DFT results

compound	symmetry	system	method	remark	result	experiment
trigonal AgCu₃Al₆	P3m1	-	r2SCAN	-	volume per atom 15.3 Å³/atom	-
hexagonal ZrO	-	(0001)-plane biaxial strain: +0.5%	BLYP	-	electronic density of states near the Fermi level (within about 0.2 eV) 0.070 states/eV per atom; strain energy 0.680 meV/atom; mean in-plane stress (negative in compression) 1.437 GPa	-
orthorhombic NaTaO₃	Pnma	under 3 GPa pressure	r2SCAN	-	hole effective mass (harmonic mean over directions) 2.432 m₀	-
orthorhombic CoPt₅	Cmmm	-	PBEsol+SOC	-	magnetization M 0.52 μ_B/atom	-
trigonal Ta₂Sn₂S₇Se	P3m1	under 0.5 GPa pressure	rVV10	-	electronic density of states near the Fermi level (within about 0.4 eV) 0.346 states/eV per atom	-
rhombohedral Ga₇As₃Sb₄	R3	-	r2SCAN	-	CBM effective mass 0.03 m₀	-
Y3ScO6	R3	-0.8% uniaxial strain along [0001]	AK13	-	CBM effective mass 2.66 m₀	-
tetragonal Ti₂Zr₂O	P4/mmm	(110)-plane biaxial strain: -1.6%	r2SCAN	-	volume per atom 16.4 Å³/atom	-
tetragonal YCo₂Sb₂	I4/mmm	-	r2SCAN-L	doubtful: it includes the strain energy of another functional's geometry	formation energy per atom -0.42 eV atom⁻¹	-
rhombohedral Mn₅Ge	R32	-	PBEsol	not the ground state	bulk modulus 241 GPa	-
cubic perovskite KTaO₃	-	(110)-plane biaxial strain: +2%	HSE06	-	ρ 6.833 g cm⁻³; mean nearest-neighbour distance 2.164 Å; smallest first-neighbour distance of tantalum 2.001 Å; longest Ta–X distance (X = first-shell neighbor) 2.034 Å; ε⊥ (normal to the (110) plane) -1.278 %	unstrained KTaO3 (cubic perovskite, Pm-3m): density 7.012 g/cm³
triclinic Y₂Au₂ZnHg₂	P1̄	-	HSE06	-	computed band gap Eg 0.00 eV	-
triclinic C₃H₅N₉	P1̄	under 3 GPa pressure	HSE06+D3	-	lattice parameter a 4.781 Å; length of lattice vector b 5.721 Å; c-axis lattice parameter 11.30 Å; ρ 1.912 g cm⁻³; mean nearest-neighbour distance 1.185 Å; smallest first-neighbour distance of hydrogen 1.015 Å	-
monoclinic Cd₂HfZrN₄	P2/m	-	LDA+U	doubtful	CBM effective mass 0.81 m₀	-
Zr2MoGa2	P4/mbm	-	PET-OMAD-S (machine-learned potential)	-	volume per atom 17.6 Å³/atom	-
tetragonal K₂BaIrO₄	I4̄m2	-	SevenNet-0 (machine-learned potential)	-	formation energy per atom -1.59 eV atom⁻¹	-
orthorhombic C₃H₅P₃O₈	Cmc2₁	-	mTASK	-	computed lowest direct band-gap energy E_dir 6.576 eV	-
tetragonal CoTi₃Cu₄	P4mm	shear strain of +1.8% between the [110] and [001] directions	PBEsol	-	computed band gap Eg 0.00 eV	-
BaOsN3	Pmc21	-	HSE06	doubtful: it includes the strain energy of another functional's geometry	formation energy per atom -0.11 eV atom⁻¹	-
hexagonal WSSe	P6̄m2	0% unlike-species pairs, P6̄m2 ordering	r2SCAN+D3(BJ)	-	energy per atom referenced to the P3m1 atomic arrangement 2.166 meV/atom	-
rhombohedral Sc₅Hf₃As₈	R3̄m	-	PBEsol	-	electronic density of states near the Fermi level (within about 0.4 eV) 0.332 states/eV per atom	-
monoclinic Cu₃I₂ClBr₆	C2/m	-	SOGGA	-	volume per atom 25.1 Å³/atom	-
CoCu2Al2	I4/mmm	-	PBEsol	-	volume per atom 12.7 Å³/atom	-
orthorhombic BaYLiSSe₂	Cmcm	-	HSE06	-	computed lowest direct band-gap energy E_dir 2.692 eV	-